Computed values

compound; space group; system; theory; result
dyscrasite (Ag3Sb); Pmm2, No. 25; -; WC; "density of states within about 0.2 eV of the Fermi level 0.275 states/eV per atom; mean Fermi velocity 9.289 10⁵ m/s"
tungsten vanadium oxide (WVO4); I-4m2, No. 119; started as I-4m2; PBE+U; "density of states within about 0.2 eV of the Fermi level 0.361 states/eV per atom; spin polarisation near the Fermi level 76.91 %; largest spin moment on one atom 2.112 μB"
tin antimonide; P6/mmm, No. 191; at 3 GPa; GGA-PBEsol; "density of states within about 0.2 eV of the Fermi level 0.488 states/eV per atom; mean Fermi velocity 13.95 10⁵ m/s"
HfTiV2N4; P2/m; +1% biaxial strain in the (001) plane; GGA-PBEsol; "density of states within about 0.2 eV of the Fermi level 0.526 states/eV per atom; energy relative to the unstrained cell 3.029 meV/atom; mean in-plane stress, positive in tension 5.183 GPa"
Li3Ag3Sn2; Pmm2; -2% biaxial strain in the (001) plane; GGA-PBEsol; "density of states within about 0.2 eV of the Fermi level 0.263 states/eV per atom; energy relative to the unstrained cell 4.715 meV/atom; mean in-plane stress, positive in tension -2.155 GPa"
HfWSe2Te2; P3m1, No. 156; -; SCAN; density of states within about 0.2 eV of the Fermi level 0.265 states/eV per atom
tantalum vanadium carbide (Ta2VC3); Immm, No. 71; -; SCAN; density of states within about 0.2 eV of the Fermi level 0.397 states/eV per atom
tungsten phosphide; P-6m2, No. 187; -; r²SCAN; "density of states within about 0.2 eV of the Fermi level 0.366 states/eV per atom; mean Fermi velocity 6.999 10⁵ m/s"
hexagonal close-packed technetium; -; -; GGA-PBE; "density of states within about 0.2 eV of the Fermi level 0.970 states/eV per atom; mean Fermi velocity 5.178 10⁵ m/s"
lutetium nickel borocarbide; I4/mmm, No. 139; -; DFT-LDA; density of states within about 0.2 eV of the Fermi level 0.487 states/eV per atom
vanadium aluminum oxide (VAlO3); R3c, No. 161; spins ferromagnetic; GGA-PBE; "density of states within about 0.2 eV of the Fermi level 0.675 states/eV per atom; spin polarisation near the Fermi level 100 %; largest spin moment on one atom 1.531 μB"
Fe3Co2Ni; P4/mmm; -3.6% biaxial strain in the (001) plane; GGA-PBEsol; "density of states within about 0.2 eV of the Fermi level 1.033 states/eV per atom; spin polarisation near the Fermi level -74.35 %; largest spin moment on one atom 2.690 μB; energy relative to the unstrained cell 4.560 meV/atom"